Crystal	Symmetry	Method	Y-site bond length averaged over the 3 nearest neighbours [Å]
YSAt	P2₁/m, no. 11	DFT (r2SCAN)	2.644